First-principles data

We ran HSE on triclinic GaVO4 in P-1 and found that its formation energy from the elements is -2.22 eV atom⁻¹.

We ran r2SCANh on triclinic Y4Bi4AuRhSn6O28 in P1 and found that its formation energy from the elements is -2.02 eV atom⁻¹.

We ran r²SCAN on orthorhombic Cs2MgHg2Te4 in Ibam and found that its computed energy gap is 1.77 eV.

We ran r²SCAN on trigonal Zr2In2C in P-3m1 and found that its mean surface energy of the equilibrium morphology is 1.03 J/m2, its largest {hkl} Wulff area fraction is 45 %, its flatness of the equilibrium crystal shape is 1.57, its elongation of the crystal's equilibrium form is 1, its equilibrium morphology sphericity is 0.85 and its E_form (5 nm NP) is -0.462 eV atom⁻¹.

When a (111) slab of cubic Ag2O in Pn-3m is calculated with r²SCAN, the surface formation energy is 0.53 J/m2.

We ran r2SCAN+D4 on monoclinic ZnPTeO5F in P21 and found that its formation energy from the elements is -1.88 eV atom⁻¹.

We ran r2SCAN+rVV10 on rhombohedral NaPaSb2 in R-3m (elements: metals) and found that its lowest antisite pair formation energy is 1.38 eV.

We ran r2SCAN+rVV10 on Sc2CCl2 in R-3m and found that its ρ_calc is 3.19 g/cm^3, its decomposition energy (negative if stable) is -58 meV atom⁻¹ and its cohesive energy E_c is 5.63 eV atom⁻¹.